First-principles data

* Ni4Sn3Si [P2_1/m, no. 11]: r²SCAN G-modulus 49 GPa, Young's modulus 129 GPa
* CuAu-ordered GaAlAs2 [P-4m2, no. 115]: r²SCAN G-modulus 46 GPa, Young's modulus 115 GPa
* BaPt [R-3m, no. 166]: r²SCAN+rVV10 G-modulus 7 GPa, Young's modulus 19 GPa
* barium thorium oxide [Pnma, no. 62]: r²SCAN G-modulus 52 GPa, Young's modulus 136 GPa
* MgZn3Se4 [I-42m, no. 121]: r²SCAN G-modulus 26 GPa, Young's modulus 68 GPa
* In8As7N [F-43m, no. 216]: r²SCAN+rVV10 G-modulus 27 GPa, Young's modulus 71 GPa
* Pt5AgAs [P4/mmm, no. 123]: r²SCAN G-modulus 55 GPa, Young's modulus 152 GPa
* RaNb2O6 [P2_1/c, no. 14]: r²SCAN G-modulus 49 GPa, Young's modulus 128 GPa
* Ba6Cd2In [Fmmm, no. 69]: r²SCAN G-modulus 9 GPa, Young's modulus 22 GPa
* NaPt2Zn4 [P4_2/mnm, no. 136]: r²SCAN G-modulus 18 GPa, Young's modulus 52 GPa
* Nb4ZnGaC2 [P-6m2, no. 187]: r²SCAN G-modulus 105 GPa, Young's modulus 263 GPa
* Hg4CdSe4S [Imm2, no. 44]: r²SCAN G-modulus 14 GPa, Young's modulus 39 GPa
* Ag2MgSnTe4 [I-42m, no. 121]: r²SCAN G-modulus 13 GPa, Young's modulus 35 GPa
* Sc2MoO6 [P42/mnm]: r²SCAN+rVV10 G-modulus 88 GPa, Young's modulus 230 GPa
* KU2O6 [Fm-3m]: r²SCAN G-modulus 64 GPa, Young's modulus 165 GPa
* Ti8Sn4ON3 [P-3m1, no. 164]: r²SCAN G-modulus 64 GPa, Young's modulus 166 GPa
* RuIr3 [I4/mmm]: r²SCAN G-modulus 247 GPa, Young's modulus 606 GPa
* Nb5Sb4 [I4/m, no. 87]: r²SCAN G-modulus 51 GPa, Young's modulus 132 GPa
* Mn12Fe17 [I-43m, no. 217]: r²SCAN G-modulus 62 GPa, Young's modulus 157 GPa
* BaIrGe3 [I4mm, no. 107]: r²SCAN G-modulus 48 GPa, Young's modulus 122 GPa
* KPd2Sn [R-3m]: r²SCAN G-modulus 16 GPa, Young's modulus 43 GPa
* Sc2GeTe4 [Imma, no. 74]: r²SCAN+rVV10 G-modulus 31 GPa, Young's modulus 76 GPa
* FePd6Au [P4/mmm]: r²SCAN G-modulus 56 GPa, Young's modulus 152 GPa
* SnGeO4 [P-421m]: r²SCAN+rVV10 G-modulus 118 GPa, Young's modulus 303 GPa
* RbTiNbO5 [Pnma, no. 62]: r²SCAN G-modulus 40 GPa, Young's modulus 103 GPa
* VRu4Ga3 [I4/mmm]: r²SCAN G-modulus 111 GPa, Young's modulus 290 GPa
* Ba5Co5O14 [P-3m1]: r²SCAN+rVV10 G-modulus 60 GPa, Young's modulus 153 GPa
* NaZr3Te6 [P-3m1]: r²SCAN+rVV10 G-modulus 22 GPa, Young's modulus 55 GPa
* Sc7Sb2Te2 [Imm2, no. 44]: r²SCAN G-modulus 35 GPa, Young's modulus 90 GPa
* wurtzite lithium chloride: r²SCAN G-modulus 9 GPa, Young's modulus 25 GPa [experiment: LiCl (Fm-3m): shear modulus 19.3 GPa; LiCl (NaCl structure, Fm-3m): Young's modulus 47.97 GPa (polycrystal, 298 K, Voigt-Reuss-Hill average of single-crystal constants, from single-crystal elastic constants)]
* Hg7PtIn32Se24 [P1, no. 1]: r²SCAN+rVV10 G-modulus 9 GPa, Young's modulus 24 GPa
* MnAs2O6 [P-31m]: r²SCAN+U G-modulus 76 GPa, Young's modulus 196 GPa